Simulation summary

We ran LAK on r2SCAN geometries on InP (space group F-43m) doped with 7.3×10²⁰ cm⁻³ Si occupying 3.7% of the In sublattice (periodic doping, neutral charge state, lattice vectors held at pristine r2SCAN+rVV10 values, SOC off) (remark: the same calculation in HSE06 missed its lab check; the sampled k-points may miss some valleys) and found that its rise of the absorption edge (undoped host with as many electrons in jellium) is 0.917 eV, its optical effective mass (undoped host with as many electrons in jellium) is 0.302 m_e and its unscreened plasma energy (undoped host with as many electrons in jellium) is 1.82 eV. When Li2PdIn [#216] ((110) single crystal, in-plane transport perpendicular to [1-10], fully diffuse surface scattering (p = 0)) is calculated with r2SCAN + a Boltzmann size-effect model (remark: not checked against measurements; its bulk resistivity comes from a calculation that missed its lab check), the thin-film resistivity at 295 K (5 nm thick) is 16.1 μΩ cm, the thin-film resistivity at 295 K (10 nm thick) is 12.5 μΩ cm and the thin-film resistivity at 295 K (20 nm thick) is 10.4 μΩ cm. When single Pd atom on free-standing monolayer 1H-MoTe2 with one Te of the top layer substituted by O (adatom binding site reached from the lower side) is calculated with r2SCAN+rVV10 (remark: this method missed its lab check), the height above the sheet's mid-plane is -3.04 Å. We ran r2SCAN-D4//ωB97X-D3(BJ) on the gas-phase dissociation HfCl2(OiPr) → HfCl2 + OiPr (remark: not checked against measurements) and found that its bond dissociation energy at 0 K is 5.42 eV.